{"formula": "Al(C₂H₅)₂Cl adsorbed on Al-terminated γ-TiAl(110)", "xc": "r2SCAN+rVV10//rev-vdW-DF2", "remark": "the same calculation in rev-vdW-DF2 missed its lab check on binding energies; some starts fell apart, so it may be short-lived; the slab's lower magnetic state isn't used", "G_ads (harmonic), 10 Pa, 200 °C [eV]": -0.28, "G_ads (harmonic), 10 Pa, 300 °C [eV]": 0.00, "G_ads (harmonic), 10 Pa, 400 °C [eV]": 0.28}
{"formula": "Si-terminated HfSi(210) (lattice constants b < c < a) with adsorbed SiHI₃", "xc": "rev-vdW-DF2", "remark": "this method missed its lab check on binding energies; an adsorbate has partly split; some starts fell apart, so it may be short-lived", "G_ads (harmonic), 10 Pa, 200 °C [eV]": -1.20, "G_ads (harmonic), 10 Pa, 300 °C [eV]": -0.93, "G_ads (harmonic), 10 Pa, 400 °C [eV]": -0.67}
{"formula": "iridium hexafluoroacetylacetonate Ir(hfac)(CO)₂ adsorbate on the Ir(100) surface", "case": "hfac: hexafluoroacetylacetonate", "xc": "r2SCAN+rVV10//rev-vdW-DF2", "remark": "the same calculation in rev-vdW-DF2 missed its lab check on binding energies", "G_ads (harmonic), 10 Pa, 200 °C [eV]": -2.82, "G_ads (harmonic), 10 Pa, 300 °C [eV]": -2.51, "G_ads (harmonic), 10 Pa, 400 °C [eV]": -2.21}
{"formula": "Al-terminated D0₂₃-ZrAl₃(110) with adsorbed Al(N(CH₃)₂)Br₂", "xc": "rev-vdW-DF2", "remark": "this method missed its lab check on binding energies", "G_ads (harmonic), 10 Pa, 200 °C [eV]": -1.32, "G_ads (harmonic), 10 Pa, 300 °C [eV]": -1.02, "G_ads (harmonic), 10 Pa, 400 °C [eV]": -0.74}
{"formula": "Al(CH₂CHCH₂)(CH₃)₂ on Al-terminated NiAl(100)", "xc": "rev-vdW-DF2", "remark": "this method missed its lab check on binding energies", "G_ads (harmonic), 10 Pa, 200 °C [eV]": -1.20, "G_ads (harmonic), 10 Pa, 300 °C [eV]": -0.89, "G_ads (harmonic), 10 Pa, 400 °C [eV]": -0.58}
{"formula": "C₆H₆(ads) on Rh(100)", "xc": "r2SCAN+rVV10//rev-vdW-DF2", "remark": "the same calculation in rev-vdW-DF2 missed its lab check on binding energies", "G_ads (harmonic), 10 Pa, 200 °C [eV]": -2.12, "G_ads (harmonic), 10 Pa, 300 °C [eV]": -1.87, "G_ads (harmonic), 10 Pa, 400 °C [eV]": -1.61}
{"formula": "adsorbed SiF₂I₂ on Si/Ti-terminated Ti₅Si₃(0001)", "xc": "rev-vdW-DF2", "remark": "this method missed its lab check on binding energies; the program warned about an electronic state; an adsorbate has partly split", "G_ads (harmonic), 10 Pa, 200 °C [eV]": -1.36, "G_ads (harmonic), 10 Pa, 300 °C [eV]": -1.09, "G_ads (harmonic), 10 Pa, 400 °C [eV]": -0.83}
{"formula": "AlH₃ on Al-terminated Ni₂Al₃(101̄1)", "xc": "RPBE//rev-vdW-DF2", "remark": "the same calculation in rev-vdW-DF2 missed its lab check on binding energies", "G_ads (harmonic), 10 Pa, 200 °C [eV]": -0.67, "G_ads (harmonic), 10 Pa, 300 °C [eV]": -0.42, "G_ads (harmonic), 10 Pa, 400 °C [eV]": -0.16}